Computed values

## *CH2CH + *O → *CH2C + *OH on Mo(321)
harmonic transition-state theory on rev-vdW-DF2 results
remark: this method missed its lab check on barriers
log10 of the forward reaction rate per site in s⁻¹ at unit coverages and 200 °C: 1.8
log10 of the forward reaction rate per site in s⁻¹ at unit coverages and 300 °C: 3.8
log10 of the forward reaction rate per site in s⁻¹ at unit coverages and 400 °C: 5.3
common logarithm of the rate constant of the back reaction in s⁻¹ per site, at 300 °C and unit coverages: 5.8

## surface reaction SiCl3N(C(CH3)(NCH3))(CH3)(ads) → Me-amd(ads) + SiCl3(ads) on IrSi(011) (Si termination, b < a < c), Me-amd: N,N'-dimethylacetamidinate
harmonic transition-state theory on rev-vdW-DF2 results
remark: this method missed its lab check on barriers; a lower, chelated state may have been missed; only an estimate, as no saddle converged
log10 kf(200 °C) in s⁻¹: 6.7
log10 kf(300 °C) in s⁻¹: 7.8
log10 kf(400 °C) in s⁻¹: 8.6

## reaction Ir(cod)(Cp)* → Ir(Cp)* + cod* on Ir(211), cod: 1,5-cyclooctadiene
harmonic transition-state theory on optB88-vdW//rev-vdW-DF2 results
remark: the same calculation in rev-vdW-DF2 missed its lab check on barriers; a lower path, on which other bonds change too, may exist; only an estimate, as no saddle converged
log10 kf(200 °C) in s⁻¹: -25.6
log10 kf(300 °C) in s⁻¹: -18.5
log10 kf(400 °C) in s⁻¹: -13.5
common logarithm of the rate constant of the back reaction in s⁻¹ per site, at 300 °C and unit coverages: -47.9
common logarithm of the reaction probability per molecule striking the surface from the gas at 300 °C: -17.4

## the reaction Al(Me-amd)(CH3)* → Al(Me-amd)* + CH3* on Ru(10-15), Me-amd: N,N'-dimethylacetamidinate
harmonic transition-state theory on rev-vdW-DF2 results
remark: this method missed its lab check on barriers
log10 kf(200 °C) in s⁻¹: 12.6
log10 kf(300 °C) in s⁻¹: 12.6
log10 kf(400 °C) in s⁻¹: 12.6
common logarithm of the rate constant of the back reaction in s⁻¹ per site, at 300 °C and unit coverages: 8.6

## elementary step Si3H8* → SiH3SiH2* + SiH3* on the Ni/Si termination of NiSi(111) in the presence of 2.6 preadsorbed Si atoms/nm², 1.16 nm² of surface per periodic cell
harmonic transition-state theory on RPBE//rev-vdW-DF2 results
remark: DFT didn't follow the whole path; the reactant is unbound in this method, so this means little
log10 kf(200 °C) in s⁻¹: -0.5
log10 kf(300 °C) in s⁻¹: 1.5
log10 kf(400 °C) in s⁻¹: 2.8

## step TiF4* + H* → TiF3* + HF* on Al3Ti(110) with Al termination
harmonic transition-state theory on RPBE//rev-vdW-DF2 results
remark: the saddle is only one stage's, and another may be higher; DFT didn't follow the whole path
log10 of the forward reaction rate per site in s⁻¹ at unit coverages and 200 °C: -6.2
log10 of the forward reaction rate per site in s⁻¹ at unit coverages and 300 °C: -2.4
log10 of the forward reaction rate per site in s⁻¹ at unit coverages and 400 °C: 0.2
common logarithm of the rate constant of the back reaction in s⁻¹ per site, at 300 °C and unit coverages: 11.4

## elementary step C2H2* → CHC* + H* at the N/Ti-terminated (100) surface of TiN
harmonic transition-state theory on RPBE//rev-vdW-DF2 results
log10 kf(200 °C) in s⁻¹: 7.2
log10 kf(300 °C) in s⁻¹: 8.5
log10 kf(400 °C) in s⁻¹: 9.5
common logarithm of the rate constant of the back reaction in s⁻¹ per site, at 300 °C and unit coverages: 6.4
common logarithm of the reaction probability per molecule striking the surface from the gas at 300 °C: -8.8

## decomposition of surface-bound SiBr2N(CH3)2 to surface-bound N(CH3)2 and SiBr2 on silicon-terminated TaSi2(10-12)
harmonic transition-state theory on RPBE//rev-vdW-DF2 results
log10 kf(200 °C) in s⁻¹: 4.6
log10 kf(300 °C) in s⁻¹: 6.2
log10 kf(400 °C) in s⁻¹: 7.2
common logarithm of the rate constant of the back reaction in s⁻¹ per site, at 300 °C and unit coverages: 8.2

## the reaction MoOI* → MoI* + O* on Si-terminated hexagonal MoSi2(10-11)
harmonic transition-state theory on rev-vdW-DF2 results
remark: this method missed its lab check on barriers
log10 kf(200 °C) in s⁻¹: 7.6
log10 kf(300 °C) in s⁻¹: 8.5
log10 kf(400 °C) in s⁻¹: 9.2
common logarithm of the rate constant of the back reaction in s⁻¹ per site, at 300 °C and unit coverages: 9.7

## decomposition of surface-bound Co(CH2CHCH2)(CO)3 to surface-bound Co(CO)3 and CH2CHCH2 on silicon-terminated CoSi2(111)
harmonic transition-state theory on optB88-vdW//rev-vdW-DF2 results
remark: the same calculation in rev-vdW-DF2 missed its lab check on barriers; an adsorbed state has a lower form, perhaps behind a barrier; DFT didn't follow the whole path
log10 kf(200 °C) in s⁻¹: 3.6
log10 kf(300 °C) in s⁻¹: 5.2
log10 kf(400 °C) in s⁻¹: 6.3

## reaction Co(CH3C(O)CHC(CH2)O)(acac)2* → Co(acac)2* + CH3C(O)CHC(CH2)O* on Al/Co-terminated CoAl(110), acac: acetylacetonate
harmonic transition-state theory on rev-vdW-DF2 results
remark: this method missed its lab check on barriers; close to its periodic image, so may depend on the cell's size; no saddle was found on the path
log10 kf(200 °C) in s⁻¹: 11.8
log10 kf(300 °C) in s⁻¹: 12.2
log10 kf(400 °C) in s⁻¹: 12.5
common logarithm of the rate constant of the back reaction in s⁻¹ per site, at 300 °C and unit coverages: 6.3

## the reaction SiHI* → SiI* + H* on Si-terminated C49-TiSi2(021) (axes a < c < b)
harmonic transition-state theory on RPBE//rev-vdW-DF2 results
log10 kf(200 °C) in s⁻¹: 10.7
log10 kf(300 °C) in s⁻¹: 11.2
log10 kf(400 °C) in s⁻¹: 11.5
common logarithm of the rate constant of the back reaction in s⁻¹ per site, at 300 °C and unit coverages: 6.9

## reaction Al(EtCp)I* → AlI* + (EtCp)* on Al/Ni-terminated NiAl(110)
harmonic transition-state theory on rev-vdW-DF2 results
remark: this method missed its lab check on barriers
log10 kf(200 °C) in s⁻¹: 6.7
log10 kf(300 °C) in s⁻¹: 7.6
log10 kf(400 °C) in s⁻¹: 8.3
common logarithm of the rate constant of the back reaction in s⁻¹ per site, at 300 °C and unit coverages: 10.5

## on Cu(111), the step SiH2OC(CH3)(CHC(CH3)(O))(a) → acac(a) + SiH2(a), acac: acetylacetonate
harmonic transition-state theory on optB88-vdW//rev-vdW-DF2 results
remark: the same calculation in rev-vdW-DF2 missed its lab check on barriers
log10 kf(200 °C) in s⁻¹: 3.3
log10 kf(300 °C) in s⁻¹: 4.9
log10 kf(400 °C) in s⁻¹: 6.0
common logarithm of the rate constant of the back reaction in s⁻¹ per site, at 300 °C and unit coverages: 11.0

## elementary step MoOCl* → MoO* + Cl* on β-Mo2N(001) (Mo/N termination)
harmonic transition-state theory on RPBE//rev-vdW-DF2 results
remark: the saddle has no imaginary mode on a rigid slab
log10 kf(200 °C) in s⁻¹: 0.7
log10 kf(300 °C) in s⁻¹: 2.9
log10 kf(400 °C) in s⁻¹: 4.4
common logarithm of the rate constant of the back reaction in s⁻¹ per site, at 300 °C and unit coverages: 11.0

## *Ta(CH3)3Cl + *AlH(CH3)2Cl → *TaH(CH3)3Cl + *Al(CH3)2Cl on Al-terminated Al3Ta(110)
harmonic transition-state theory on r2SCAN+rVV10//rev-vdW-DF2 results
remark: the same calculation in rev-vdW-DF2 missed its lab check on barriers
log10 of the forward reaction rate per site in s⁻¹ at unit coverages and 200 °C: 1.0
log10 of the forward reaction rate per site in s⁻¹ at unit coverages and 300 °C: 2.9
log10 of the forward reaction rate per site in s⁻¹ at unit coverages and 400 °C: 4.1
common logarithm of the rate constant of the back reaction in s⁻¹ per site, at 300 °C and unit coverages: 1.7

## *CH2N → *CH2 + *N over Co(0001)
harmonic transition-state theory on r2SCAN+rVV10//rev-vdW-DF2 results
remark: the same calculation in rev-vdW-DF2 missed its lab check on barriers
log10 kf(200 °C) in s⁻¹: -2.5
log10 kf(300 °C) in s⁻¹: 0.2
log10 kf(400 °C) in s⁻¹: 2.1
common logarithm of the rate constant of the back reaction in s⁻¹ per site, at 300 °C and unit coverages: 5.0

## surface reaction RhCl(CO)2_ads → Rh(CO)2_ads + Cl_ads on Rh(111) with 6.0 × 10¹⁴ cm⁻² of preadsorbed H, 1.01 nm² of surface per periodic cell
harmonic transition-state theory on rev-vdW-DF2 results
remark: this method missed its lab check on clean surfaces' barriers; may be too fast, as any rise to the separated fragments isn't counted
log10 kf(200 °C) in s⁻¹: 12.0
log10 kf(300 °C) in s⁻¹: 12.0
log10 kf(400 °C) in s⁻¹: 12.0
log10 γ (reaction probability per gas-phase collision with the surface, no blocking by the layer, 300 °C): 0.0

## *AlH(CH3)2Br + *ScBr2 → *AlH(CH3)Br + *Sc(CH3)Br2 on the mixed Al/Sc-terminated Al3Sc(111) surface
harmonic transition-state theory on RPBE//rev-vdW-DF2 results
remark: the saddle is only one stage's, and another may be higher; DFT didn't follow the whole path
log10 of the forward reaction rate per site in s⁻¹ at unit coverages and 200 °C: 3.2
log10 of the forward reaction rate per site in s⁻¹ at unit coverages and 300 °C: 4.8
log10 of the forward reaction rate per site in s⁻¹ at unit coverages and 400 °C: 6.0
common logarithm of the rate constant of the back reaction in s⁻¹ per site, at 300 °C and unit coverages: 4.5

## the reaction Ta(NH)Br3* → Ta(NH)Br2* + Br* on N-terminated ε-TaN(10-11)
harmonic transition-state theory on rev-vdW-DF2 results
remark: this method missed its lab check on barriers
log10 kf(200 °C) in s⁻¹: 11.5
log10 kf(300 °C) in s⁻¹: 11.7
log10 kf(400 °C) in s⁻¹: 11.8
common logarithm of the rate constant of the back reaction in s⁻¹ per site, at 300 °C and unit coverages: 2.2

## reaction CH3CH2CH2C(a) → CH3CH2CHC(a) + H(a) on Al-terminated γ-TiAl(110)
harmonic transition-state theory on rev-vdW-DF2 results
remark: this method missed its lab check on barriers
log10 kf(200 °C) in s⁻¹: 4.8
log10 kf(300 °C) in s⁻¹: 6.2
log10 kf(400 °C) in s⁻¹: 7.2
common logarithm of the rate constant of the back reaction in s⁻¹ per site, at 300 °C and unit coverages: 4.9

## elementary step CH3CCHCCH3* → CH3CCHCCH2* + H* at the Al/Ir-terminated (110) surface of IrAl
harmonic transition-state theory on optB88-vdW//rev-vdW-DF2 results
remark: the same calculation in rev-vdW-DF2 missed its lab check on barriers
log10 kf(200 °C) in s⁻¹: 1.0
log10 kf(300 °C) in s⁻¹: 3.0
log10 kf(400 °C) in s⁻¹: 4.4
common logarithm of the rate constant of the back reaction in s⁻¹ per site, at 300 °C and unit coverages: 6.0

## dissociation of adsorbed SiF3N(CH3)2 into adsorbed SiF2N(CH3)2 and an adsorbed F atom on Si-terminated PtSi(011) (axes b < a < c)
harmonic transition-state theory on rev-vdW-DF2 results
remark: this method missed its lab check on barriers
log10 kf(200 °C) in s⁻¹: 8.1
log10 kf(300 °C) in s⁻¹: 8.8
log10 kf(400 °C) in s⁻¹: 9.4
common logarithm of the rate constant of the back reaction in s⁻¹ per site, at 300 °C and unit coverages: -1.2
common logarithm of the reaction probability per molecule striking the surface from the gas at 300 °C: -2.9

## reaction Al(CH3CH(CH2)CH3)I* → Al(CH3CH(CH2)CH3)* + I* on Al-terminated θ-CuAl2(001)
harmonic transition-state theory on RPBE//rev-vdW-DF2 results
log10 kf(200 °C) in s⁻¹: 10.2
log10 kf(300 °C) in s⁻¹: 10.7
log10 kf(400 °C) in s⁻¹: 11.0
common logarithm of the rate constant of the back reaction in s⁻¹ per site, at 300 °C and unit coverages: 11.6

## the reaction CHOH* → COH* + H* on Ru/Si-terminated CsCl-type RuSi(110)
harmonic transition-state theory on r2SCAN+rVV10//rev-vdW-DF2 results
remark: the same calculation in rev-vdW-DF2 missed its lab check on barriers
log10 kf(200 °C) in s⁻¹: 7.2
log10 kf(300 °C) in s⁻¹: 8.2
log10 kf(400 °C) in s⁻¹: 8.8
common logarithm of the rate constant of the back reaction in s⁻¹ per site, at 300 °C and unit coverages: 8.3

## *CH3CH(CH3)OH → *CH3C(CH3)OH + *H over Ni(111)
harmonic transition-state theory on optB88-vdW//rev-vdW-DF2 results
remark: the same calculation in rev-vdW-DF2 missed its lab check on barriers
log10 kf(200 °C) in s⁻¹: 4.4
log10 kf(300 °C) in s⁻¹: 5.9
log10 kf(400 °C) in s⁻¹: 7.0
common logarithm of the rate constant of the back reaction in s⁻¹ per site, at 300 °C and unit coverages: 7.5
common logarithm of the reaction probability per molecule striking the surface from the gas at 300 °C: -4.0